Computed values

the hydroxylated (111) surface of MgO bearing 13.1 bridging OH groups per nm², following uptake of 2.2 HCl molecules per nm² (surface unit cell of 0.92 nm²) was studied in r2SCAN+rVV10 (remark: from a provisional projection), where its back-bond strength as mean ICOHP before modification, O–Mg bonds that stay intact at surface O bonding to 1 added H equals -1.52 eV and its ICOHP_avg,after of retained O–Mg back bonds for surface O coordinated by 1 added H equals -0.82 eV.